Calculated properties

According to ωB97M-V//ωB97X-D3(BJ), gaseous MoH2(CH3)Cp has a multiplicity of the electronic ground state of 1. According to ωB97M-V//ωB97X-D3(BJ), gaseous Pd(acac)2⁺ (cation of: bis(acetylacetonato)palladium) has a 2S+1 (ground state) of 2.